DFT (PBEsol) gives Cs3BiO4 (Imm2) a calculated direct band gap of 1.992 eV. PET-OMAD-S (machine-learned potential) gives In3 Lu3 S4 Se2 (P1) a ΔH$_f$ of -1.23 eV atom⁻¹. DFT-LDA gives C$_4$H$_9$P$_7$ (P2$_1$/m) an electronic DOS in a window of about ±0.4 eV centered on the Fermi energy of 0.086 states/eV per atom. RPA@r2SCAN gives C4 Si3 Ta1 (Amm2) a ΔH$_f$ of 0.02 eV atom⁻¹. DFT (PBEsol) predicts that Ca2 Te3 Y1 (P$\bar{3}$m1) has an elastic tensor component C$_{33}$ of 73.98 GPa, an elastic tensor component C$_{44}$ of 41.29 GPa, a Poisson's ratio from the Hill-averaged bulk and shear moduli of 0.254, a v$_L$ (polycrystal) of 4.110 km s⁻¹, a polycrystalline shear wave velocity of 2.360 km s⁻¹ and a Debye temperature (elastic) of 251.8 K. PET-OMat-S (machine-learned potential) predicts that Ni2CuSn (P4/mmm) has a G$_{VRH}$ of 56.90 GPa, a Young's modulus (Voigt–Reuss–Hill average) of 151.2 GPa, an elastic tensor component C$_{11}$ of 209.4 GPa, an elastic tensor component C$_{12}$ of 104.6 GPa, an elastic tensor component C$_{13}$ of 125.3 GPa and an elastic tensor component C$_{33}$ of 192.0 GPa. DFT (r2SCAN) predicts that K4CuP2 (R-3m) has an atomic volume of 33.2 Å3/atom. DD-r2SCANH predicts that C6H2B2Cl2Se4 (P-1) (-3% biaxial strain in the (001) plane) has a calculated direct band gap of 4.951 eV. MACE-MPA-0 (machine-learned potential) predicts that ordered Sr$_{0.5}$Ca$_{0.5}$TiO$_3$ (P4/mmm) has an atomic volume of 12.0 Å3/atom. PET-OMAD-S (machine-learned potential) gives Al6 As3 Ga1 Sb4 (R3m) (+1.5% biaxial strain in the (0001) plane) an energy difference ΔE with respect to the unstrained lattice of 4.275 meV atom⁻¹ and an average in-plane stress (σ$_{xx}$ + σ$_{yy}$)/2 (tensile > 0) of 1.701 GPa. TM predicts that ordered Ba$_{0.5}$Sr$_{0.5}$Co$_2$P$_4$ (P4/mmm) (+2% biaxial strain in the (001) plane) has a calculated VBM–CBM gap of 0.00 eV. DFT-LDA predicts that Si (C2/m) (remark: without LO-TO splitting) has a maximum zone-center phonon frequency (no LO-TO splitting) of 543 cm^-1. In the lab, Si (diamond, Fd-3m) shows a highest zone-centre phonon of 521 cm⁻¹ (Raman scattering). hybrid DFT (HSE06) predicts that Se1 Zr1 (P6$_3$/mmc) has an electronic DOS in a window of about ±0.2 eV centered on the Fermi energy of 0.210 states/eV per atom and an average band velocity magnitude at E$_F$ of 6.018 10⁵ m/s. PBEsol+DMFT predicts that ordered Ba$_{0.5}$Sr$_{0.5}$NiZnGe$_2$ (C222) (at 8 GPa) has a maximum long-time d-shell magnetic moment in the paramagnetic phase of 0.072 Bohr magnetons, an instantaneous d-shell moment (maximum over sites) of 0.958 Bohr magnetons and a quasiparticle mass renormalisation of 1.172. DFT (r2SCAN) predicts that nickeline (nickel arsenide) (-1.5% biaxial strain in the (10-10) plane) has an electronic DOS in a window of about ±0.2 eV centered on the Fermi energy of 0.490 states/eV per atom, an average band velocity magnitude at E$_F$ of 5.959 10⁵ m/s, an energy difference ΔE with respect to the unstrained lattice of 3.895 meV atom⁻¹ and an average in-plane stress (σ$_{xx}$ + σ$_{yy}$)/2 (tensile > 0) of -2.975 GPa. BEEF-vdW predicts that Co6 Ga4 Mn1 Os1 (I4/mmm) has a calculated VBM–CBM gap of 0.00 eV.